Simulation summary

HSE06 run on Ba2In2O5 (C2/m) finished: density = 6.263 g/cm³, mean distance to the nearest neighbour = 2.197 Å, lattice constant a = 11.88 Å, lattice constant b = 4.318 Å, lattice constant c = 6.370 Å, β of the conventional cell = 108.5 °
GGA-PBEsol run on Ti₂FePd₉ (#123), substitutional niobium on the titanium site, 1 out of 8 finished: density of states within about 0.4 eV of the Fermi level = 0.606 states/eV per atom, spin polarisation near the Fermi level = -30.75 %, net spin moment of the cell = 18.02 μB, largest spin moment on one atom = 3.436 μB
r²SCAN run on ZrNb2N3 (R32), neutral Nb vacancy (site 2 of 2), 48-atom cell finished: density of states within about 0.4 eV of the Fermi level = 0.309 states/eV per atom
r²SCAN+D3(BJ)-ATM+SOC run on RhPoAt (#12) finished: theoretical band gap = 0.0 eV
GGA-PBEsol run on Li₃Al₂GaS₆ (#8) finished: formation energy = -1.1 eV per atom
HSE06 run on CuAg₅Sn₂Sb₂ (#6) finished: volume = 21 Å³ per atom
PBEsol+D3(BJ) run on Zn2Si2PAs3 (C2) finished: volume = 20 Å³ per atom
MACE-MPA-0 (machine-learned potential) run on Ga₃AlN₂P₂ (#1) finished: volume = 16 Å³ per atom